According to r2SCAN, InBi (P21/m) (remark: doubtful) has an energy difference ΔE with respect to the P2/m arrangement having 50% dissimilar-atom pairs of 12.58 meV/atom.